HSE06+SOC predicts that negative charge carriers (e⁻) in orthorhombic Ca1 Nb2 O6 (Pbam, #55) has a highest power factor normalised by the relaxation time at room temperature of 5.3 ×10¹⁰ W/(m K² s), a highest power factor normalised by the relaxation time at 600 K of 14 ×10¹⁰ W/(m K² s) and a highest power factor normalised by the relaxation time at 900 K of 23 ×10¹⁰ W/(m K² s).

r2SCAN+SOC gives negative charge carriers (e⁻) in orthorhombic Al1 Nb1 O4 (Pbcn, #60) a highest power factor normalised by the relaxation time at room temperature of 13 ×10¹⁰ W/(m K² s), a highest power factor normalised by the relaxation time at 600 K of 25 ×10¹⁰ W/(m K² s) and a highest power factor normalised by the relaxation time at 900 K of 32 ×10¹⁰ W/(m K² s).